DFT-r2SCAN run on Ba2Cu2S5Th [C2/m] finished: CBM effective mass = 0.64 m0
DFT-r2SCAN run on TiCo5 [Cmmm] finished: logarithmic volume derivative of the magnetic moment = 0.87, bulk modulus = 192 GPa
r2SCAN+rVV10 run on CoCrSe4 [P2/m] finished: elastic constant C46 = 7.0 GPa
DFT-r2SCAN run on Co2InNp2 [P4/mbm] finished: N(EF) including spin-orbit coupling = 1.07 per eV per atom
r2SCAN+rVV10 run on As6Ba5Ga2 [Pbam] finished: V/N = 30.8 Å³ per atom
DFT-r2SCAN run on Ag5MgO6Sb [P-31c] finished: number of electrons in occupied 2p states per O atom = 5.1, O 2p-band center vs. VBM (occupied states) = -3.49 eV
DFT-r2SCAN run on AsLuPd [P-62m] finished: closest Pd–As contact distance = 2.59 Å, closest Lu–As contact distance = 2.81 Å
r2SCAN+U run on K2N6NiO12Pb [Fm-3] finished: hole effective density of states (Nv) at 300 K = 1.1e+20 cm⁻³, separation of the two highest valence bands in the VBM spin channel = 0.17 eV, ΔE to VB top of opposite spin = 0.61 eV
r2SCAN shifted to the HSE06 gap+SOC run on K4BeBi2 [R-3m] finished: theoretical offset of the absorption onset above the band gap = 0.84 eV, direct optical absorption onset E_onset at 10 μm⁻¹ = 1.86 eV, direct contribution to the absorption coefficient at 589 nm = 12 per μm, photovoltaic efficiency limit of a 0.5 μm film from direct optical transitions = 11.7 %
DFT-r2SCAN run on pyrochlore La2O7Ti2 finished: distance to the convex hull = 62 meV/atom, cohesive energy per atom = 6.95 eV per atom, ρ = 5.69 g/cm3 [expt.: La2O7Ti2 (P21): density 5.6 g/cm³]
r2SCAN shifted to the HSE06 gap run on F8HgK2Pb [P2/m] finished: long-wavelength index of refraction = 1.53, high-frequency relative permittivity = 2.35, refractive index at a wavelength of 589 nm = 1.55, birefringence in the long-wavelength limit = 0.085, birefringence at a wavelength of 589 nm = 0.090, Abbe's number = 41
DFT-r2SCAN run on BiCaO6Ta [P-31c] finished: unsigned quadrupole coupling constant (QCC) of Bi = 103 MHz, highest-frequency Bi NQR line = 17.2 MHz, zz component of the Ta electric-field-gradient tensor in its principal axis system = 9.78 ×10²¹ V/m², asymmetry parameter of the electric field gradient at Ta = 0.00, unsigned quadrupole coupling constant (QCC) of Ta = 750 MHz, highest-frequency Ta NQR line = 161 MHz
DFT-r2SCAN run on AuYZn4 [P-6m2] finished: interband ε2 at 3 eV = 17, interband ε2 at 5 eV = 7.9
DFT-r2SCAN run on Mg2Ni2PdSc5 [P4/mbm] finished: average Bader volume per Sc atom = 13.5 Å^3, average Bader volume per Mg atom = 15.5 Å^3, average Bader volume per Ni atom = 32.6 Å^3, average Bader volume per Pd atom = 32.8 Å^3
DFT-r2SCAN run on La4Pt7 [C222] finished: wavelength of the reflectance dip = 620 nm, reflectance at the dip minimum = 41 %
r2SCAN+rVV10 run on C8H11N3O4 [P21] finished: K/G = 2.72, vl = 4.61 km s⁻¹, transverse sound velocity = 2.29 km s⁻¹, mean sound speed = 2.57 km s⁻¹, ΘD = 376 K, glass limit of κ_lat = 1.2 W/m·K